First-principles data

Compound  Symmetry  Theory  Sc-site bond length averaged over the 6 nearest neighbours [angstrom]
ScTaO4  P21/c  r2SCAN  2.121
ScGaAl2O6  Cm  PBEsol  2.094
Pb$_2$Sc$_2$Te$_5$  Cm  PBEsol  2.972
InScO$_3$  C2/m  PBE  2.163
ScNbO4  P21  PBEsol  2.134
Ge$_2$Sc$_2$Te$_5$  Cm  PBE  2.959
Sn$_2$Sc$_2$SeTe$_4$  Cm  PBEsol  2.914
Bi$_2$ScFeO$_6$  Cm  PBE  2.162
NaScSn2O6  C2/m  PBE  2.136
Sc$_2$GeSiO$_7$  Cm  PBEsol  2.120
Cu$_2$ScAlO$_4$  P2/m  PBE  2.111
YScGa$_6$N$_8$  C2/m  r2SCAN  2.197
ordered ScSbSe$_{0.5}$Te$_{2.5}$  Cm  PBE+D3(BJ)  2.918
YScSi$_2$O$_7$  C2  r2SCAN  2.126